| Formula | Symmetry | Functional | Hill-averaged shear modulus G_H [GPa] | Isotropic Young's modulus in the Voigt–Reuss–Hill (VRH) scheme [GPa] | Single-crystal elastic constant C11 [GPa] | Single-crystal elastic constant C12 [GPa] | Single-crystal elastic constant C13 [GPa] | Single-crystal elastic constant C33 [GPa] |
|---|---|---|---|---|---|---|---|---|
| BaLi2 | P6/mmm | PET-OMat-S (machine-learned potential) | 4.59 | 11.86 | 17.56 | 7.22 | 8.54 | 8.63 |